wurtzite AlN in P6₃mc, Ca–Ca complex (Ca_Al–Ca_Al), charge 0, spin 1, about C1 symmetry, nucleus: Al with 4 N at 1.85 to 1.95 Å, 4.93 Å from the atom with the most spin / r²SCAN on HSE06 geometries (remark: the isotropic part lacks core polarization) / isotropic ²⁷Al hyperfine coupling a -9.85 MHz / axial ²⁷Al hyperfine coupling b (A∥ = a + 2b) 0.34 MHz